{"formula": "SnPbAs2", "sg": "#160", "case": "+2.4% [11-20]/[1-100] shear strain", "xc": "TPSS", "electronic DOS in a window of about ±0.2 eV centered on the Fermi energy [states/eV per atom]": 0.462, "mean magnitude of the group velocity on the Fermi surface [10⁵ m/s]": 7.603}
{"formula": "CdGePAs", "sg": "I212121", "xc": "PET-OMat-S (machine-learned potential)", "formation energy per atom [eV per atom]": -0.09}
{"formula": "Yb4P2O", "sg": "#139", "xc": "DFT (LDA)", "theoretical energy gap [eV]": 0.00}
{"formula": "AuSO4 (gold(II) sulfate)", "sg": "#82", "xc": "MACE-MPA-0 (machine-learned potential)", "lowest zone-center optical phonon frequency (negative if imaginary) [cm-1]": 56.39}
{"formula": "HfZrTi2Ni4Si4", "sg": "#8", "xc": "v2-sregTM", "electronic DOS in a window of about ±0.4 eV centered on the Fermi energy [states/eV per atom]": 0.640}
{"formula": "La4SiSbSe2", "sg": "#74", "xc": "SevenNet-0 (machine-learned potential)", "lowest zone-center optical phonon frequency (negative if imaginary) [cm-1]": 44.72}
{"formula": "SrAg2S2", "sg": "#141", "case": "ε_[100] = +1.5%, uniaxial", "xc": "DFT (PBEsol)", "cell volume per atom [Å³/atom]": 23.2}
{"formula": "Sr2PdAl", "sg": "#160", "xc": "PET-OMat-S (machine-learned potential)", "polycrystalline shear modulus in the Voigt-Reuss-Hill approximation [GPa]": 9.57, "Hill Young's modulus EH [GPa]": 26.42, "elastic constant C11 [GPa]": 48.54, "elastic constant C12 [GPa]": 30.58, "elastic constant C13 [GPa]": 28.29, "elastic constant C33 [GPa]": 62.36}
{"formula": "V2CrMo", "sg": "#123", "xc": "DFT (PBEsol)", "ΘD (elastic) [K]": 431.4}
{"formula": "PdCu2Sn4", "sg": "C2/m", "xc": "HISS", "theoretical energy gap [eV]": 0.00}
{"formula": "BeSnPAs", "sg": "#24", "xc": "DFT (PBEsol)", "theoretical energy gap [eV]": 0.58}
{"formula": "Cr3Sn", "sg": "#223", "xc": "LAK", "cell volume per atom [Å³/atom]": 13.9}